DFT results

At the r2SCAN level, monoclinic Cu₂Gd₂As₃O (001) (space group P2₁/m) shows a surface formation energy of 1.23 J/m².